Computed values

Task: estimate the RPBE on r2SCAN geometries result for dissolved Ru in ZrC [Fm-3m] (rich limits set by the pure elements or spontaneous vacancies, ignoring other compounds) (remark: the same calculation in r2SCAN missed its lab check; this route is in doubt).
Answer: equilibrium E_a for Zr-vacancy-assisted diffusion from the ground-state site, Zr-rich 8.94 eV and equilibrium activation energy for diffusion by the Zr vacancy mechanism, relative to its most stable site (C-rich limit) 8.07 eV

Q: What does RPBE on r2SCAN geometries give for Al dissolved in B2Zr [P6/mmm] (chemical potentials bounded by the elemental phases or spontaneous vacancy formation, competing compounds not considered) (remark: the same calculation in r2SCAN missed its lab check; may not be converged with the cell's size; this route is in doubt)?
A: The equilibrium E_a for Zr-vacancy-assisted diffusion from the ground-state site, Zr-rich is 11.33 eV and the equilibrium activation energy for diffusion by the Zr vacancy mechanism, relative to its most stable site (B-rich limit) is 6.76 eV.